Computed values

- testibiopalladite (PdSbTe), (001) surface plane, 6.6 Å thick: LDA electron affinity χ 4.94 eV
- Ga1 In3 S2 Se2 (P3m1, #156), substitutional Sn impurity at the In site (Sn_In) (next to 1 In and 3 S), substitution level 1/12: PBEsol+D3(BJ) (remark: doubtful: the moment doesn't fit the electron count, so bands are partly filled on this k-mesh) calculated HOMO-LUMO gap 0.000 eV